Computed values

Calculations on hexagonal Cs3B6H12Se4Br (P6_3mc, no. 186) with DFT (r2SCAN) yield a hole mass (in the ab plane) of 30 m_e and a hole mass (along c) of 15 m_e.

Calculations on LaAcO2Se (I4mm) with DFT (r2SCAN) yield a hole mass (in the ab plane) of 0.63 m_e and a hole mass (along c) of 2.9 m_e.

Calculations on triclinic Na2NiSi4O10 (P-1, no. 2) with r2SCAN+U yield a hole mass (at 10° from [111]) of 16 m_e and a hole mass (at 20° from a) of 25 m_e.

With r2SCAN+U+rVV10, we obtain for triclinic TlMnGe2Cl8 (P-1, no. 2) a hole mass (at 16° from [111]) of 1.5 m_e, a hole mass (at 7° from [1−10]) of 2.8 m_e and a hole mass (at 19° from [11−1]) of 2.9 m_e.

Calculations on triclinic C7H8AgN3O4 (P-1, no. 2) with r2SCAN+rVV10 yield a hole mass (at 15° from [1−1−1]) of 0.87 m_e and a hole mass (at 7° from b) of 3.3 m_e.

Calculations on triclinic C7H5Br2NO2 (P-1, no. 2) with r2SCAN+rVV10 yield a hole mass (at 3° from a) of 2.1 m_e, a hole mass (at 24° from the normal to the ac plane) of 4.1 m_e and a hole mass (at 7° from [1−1−1]) of 7.5 m_e.

With r2SCAN+rVV10, we obtain for monoclinic Li2AgYBr6 (lithium silver yttrium bromide) (C2, no. 5) a hole mass (at 13° from [101]) of 2.3 m_e, a hole mass (at 13° from [10−1]) of 5.6 m_e and a hole mass (along b) of 5.6 m_e.

With DFT (r2SCAN), we obtain for monoclinic Gd2Cu(SeO3)4 (P2_1/c, no. 14) a hole mass (at 3° from c) of 4.2 m_e and a hole mass (along b) of 5.1 m_e.

Calculations on orthorhombic CsKLiCl3 (cesium potassium lithium chloride) (Cmcm, no. 63) with r2SCAN+rVV10 yield a hole mass (along a) of 2.6 m_e, a hole mass (along b) of 7.9 m_e and a hole mass (along c) of 37 m_e.

With r2SCAN+rVV10, we obtain for CsAcMnS4 (P21/m) a hole mass (at 4° from a) of 5.1 m_e and a hole mass (along b) of 28 m_e.

Calculations on Cs2RbInP2 (Ibam) with r2SCAN+rVV10 yield a hole mass (along a) of 0.93 m_e, a hole mass (along c) of 1.5 m_e and a hole mass (along b) of 4.1 m_e.

Calculations on C10H12N6O4S2 (P-1) with r2SCAN+rVV10 yield a hole mass (along [1−10]) of 25 m_e.

With r2SCAN+rVV10, we obtain for tetragonal S2O5F2 (P-42_1c, no. 114) a hole mass (in the ab plane) of 21 m_e.

Calculations on monoclinic C3H4Cl2CuN2S (P2_1/c, no. 14) with r2SCAN+rVV10 yield a hole mass (along c) of 9.7 m_e, a hole mass (along b) of 20 m_e and a hole mass (normal to the bc plane) of 40 m_e.

Calculations on C14H12CuN2O8S2 (P-1) with r2SCAN+rVV10 yield a hole mass (at 20° from [11−1]) of 6.1 m_e, a hole mass (at 31° from [1−11]) of 13 m_e and a hole mass (at 13° from [111]) of 48 m_e.

Calculations on RbIn2Sn2Br7 (Imm2) with r2SCAN+rVV10 yield a hole mass (along a) of 0.16 m_e and a hole mass (along c) of 2.5 m_e.